First-principles data

Calculations on monoclinic Bi3 Sb1 Se3 (space group P2_1/m) with r2SCAN+rVV10 yield a K_0 of 26 GPa.
Calculations on orthorhombic Mg1 Sb1 (space group Pbca) with r2SCAN+rVV10 yield a K_0 of 42 GPa.
Calculations on tetragonal B4 Ba2 Ir3 Os1 (space group P-4m2) with DFT (r2SCAN) yield a K_0 of 106 GPa.
With DFT (r2SCAN), we obtain for cubic Al2 O7 Sn2 (space group Fd-3m) a K_0 of 227 GPa.
With DFT (r2SCAN), we obtain for monoclinic Cs1 Hg1 Sb1 Te3 (space group Cc) a K_0 of 13 GPa.
Calculations on monoclinic O11 Ru2 Ti3 (space group C2/c) with DFT (r2SCAN) yield a K_0 of 193 GPa.
With DFT (r2SCAN), we obtain for rhombohedral Ca1 Nd3 Sc4 Te8 (space group R3m) a K_0 of 60 GPa.
Calculations on tetragonal Ti2 V2 W3 Zn1 (space group P4mm) with DFT (r2SCAN) yield a K_0 of 191 GPa.